Calculated properties

Compound & Symmetry & Method & a [Å] & Unit-cell edge length b [Å] & Lattice parameter c [Å] & ρ$_{calc}$ [g/cm^3] & Nearest-neighbor distance averaged over all atoms [Å] \\
\hline
Ba$_3$SeSi & Imma, #74 & r²SCAN & 8.486 & 12.60 & 8.154 & 3.955 & 3.171 \\